Computed values

Calculations on trigonal Sn2Cu2YCa in #164 with DFT-HSE06 yield a calculated band gap of 0.00 eV.

With DFT-PBEsol, we obtain for orthorhombic Ag3GeS4 in #31 (uniaxially strained by -1% along [001]) a volume of 21.5 Å³/atom.

With DFT-r2SCAN, we obtain for monoclinic SnTi2Ca2O8 in #12 (under uniaxial strain of +3% in the [001] direction, other dimensions fixed) a calculated band gap of 3.39 eV.

With r2SCAN+rVV10, we obtain for cubic carbon diselenide (CSe2) in #205 a calculated band gap of 2.93 eV.

Calculations on tetragonal Zn6AgHf in #123 with DFT (LDA) yield a density of states within about 0.2 eV of the Fermi level of 0.305 states/eV per atom.

Calculations on orthorhombic InAl3Cu2Ag in #38 with DFT-PBEsol yield a density of states within about 0.4 eV of the Fermi level of 0.363 states/eV per atom.

With r2SCAN+rVV10, we obtain for tetragonal Fe2ThSi2 in #139 (under uniaxial strain of -3.6% in the [100] direction, other dimensions fixed) a density of states within about 0.2 eV of the Fermi level of 0.598 states/eV per atom.

With DFT-PBEsol, we obtain for orthorhombic Zn7S3Se4 in #44 (ε_biax = +1% in the (001) plane) a mean electron mass of 0.12 m_e.